Computed values

crystal & symmetry & case & theory & remark & mean electron mass [electron masses] \\
\hline
ScGe2SbTe5 & P3m1 & at 2 GPa & DFT-LDA & doubtful & 0.46 \\
C4H9N & P2_1/c & +2.25% shear strain between [100] and [010] & r²SCAN+D3(BJ) & doubtful: the cell may not be fully relaxed & 1.27 \\
Nb9AsO25 & P4/n & - & r2SCAN meta-GGA & - & 1.05 \\
La2YIn3S6 & C2/m & - & r2SCAN meta-GGA & - & 0.84 \\
Be2Mg3Se2Te3 & R3m & +2% biaxial strain in the (0001) plane & HSE06 hybrid DFT & - & 0.25 \\
BaSrZr2O6 & Imm2 & +2% uniaxial strain along [100], other dimensions held & DFT (PBEsol) & - & 0.66 \\
YTaN2O & P4mm & at 10 GPa & HLE17 & - & 0.25 \\
GeSb4S7 & P-3m1 & - & TASK & - & 0.28 \\
LaZrNO2 & Imma & - & r2SCAN meta-GGA & doubtful & 0.78 \\
carbon dioxide & Pnma & - & DFT-LDA & - & 1.07 \\
CsSnBiBr6 & P312 & - & r2SCAN meta-GGA & - & 0.72 \\
CaPb2Te3 & Immm & +1% uniaxial strain along [010], other dimensions held & BLYP & - & 0.17 \\
AuS2TaO7 & Cmcm & - & rev-vdW-DF2 & - & 0.84 \\
Ga4TiO8 & C2/m & at 2 GPa & r2SCAN meta-GGA & - & 1.14 \\
Si3C4 & C2/m & - & DFT (PBEsol) & - & 0.40 \\
Rb2LaYTe4 & P2/m & - & vdW-DF-cx & doubtful & 0.48 \\
C20H10N2 & P-1 & at 2 GPa & TASK & - & 2.46 \\
Sb4TeSe3Cl4 & P3m1 & - & TM & - & 0.28 \\
C11H20N2S3 & P1 & - & optPBE-vdW & doubtful & 5.27 \\
Hf3ZrS8 & R-3m & +2.4% uniaxial strain along [1-100] & GLLB-SC & - & 0.54 \\
BSeS & P-1 & - & r2SCAN meta-GGA & doubtful & 2.37 \\
SrCdCr2O8 & I-4m2 & - & SCAN+rVV10 & doubtful & 5.25 \\
C6H4Br2O2S & Pc & -2% biaxial strain in the (001) plane & r²SCAN+D3(BJ)-ATM & - & 1.02 \\
Ag2MnSnS4 & I-4 & - & DFT (PBEsol) & - & 0.16 \\